Calculated properties

rev-vdW-DF2 run on amorphous SiO₂ with 4.1 OH/nm², band of the Hf-Cl stretch of Cl bonded to Hf (mixed with the torsion of OH bonded to Si; 2 modes per cell) at the reacting site after the step O-H* + HfCl4 → O-HfCl3* + HCl, 1.5 nm² cell (remark: one small patch, and a learned potential made the glass; the product may have lower forms) finished: mean bond length ⟨r⟩ of the stretching bonds = 2.315 Å